r²SCAN shifted to the HSE06 gap predicts that monoclinic SrSbO₃ [P2₁/c] has a static refractive index n(0) of 2.25, an electronic part of the relative permittivity (ε_el) of 5.07, a refractive index at 589 nm of 2.45, a Δn (long-wavelength limit) of 0.019, an optical anisotropy Δn (589 nm) of 0.026 and a direct absorption edge (α = 1 μm⁻¹) of 2.87 eV.
r2SCAN predicts that rhombohedral CoNiSi₄ [R3̄m] has an interband part of Im ε(ω) at a photon energy of 3 eV of 15 and an interband part of Im ε(ω) at a photon energy of 5 eV of 11.
r2SCAN gives orthorhombic Pd₃PtAg₄ [Immm] a volume-normalised absorption cross-section of a small spherical particle in water over 400–700 nm of 22 μm²/μm³ and a volume-normalised absorption cross-section of a small spherical particle in water over 700–1350 nm of 4.8 μm²/μm³.
r2SCAN predicts that triclinic Ge₃Si₁₃ [P1] has an electron effective mass for density of states calculations of 1.0 m₀, a conduction band effective density of states N_c at 300 K of 2.5e+19 cm^-3, a splitting between the lowest and second-lowest conduction bands of 0.16 eV, an effective mass of a hole (m*_h) of 0.32 m₀, a hole DOS mass m_dh of 0.98 m₀ and a VB effective density of states at 300 K of 2.4e+19 cm^-3.